Computed values

compound & case & theory & r(Ir···C) of the scissile bond in the transition structure [Å] & absolute value of the transition-state imaginary frequency, frozen slab [cm⁻¹] & net Bader charge of the adsorbate at the transition state [e] & change in forward activation energy on including zero-point energy [eV] \\
\hline
Ir(CH$_2$CHCH$_2$)$_3$* → Ir(CH$_2$CHCH$_2$)$_2$* + CH$_2$CHCH$_2$* on CH$_3$C-precovered Ir(111) (3.7 CH$_3$C/nm²) & 1.61 nm² cell & rev-vdW-DF2 & 2.89 & 187 & 0.12 & -0.06 \\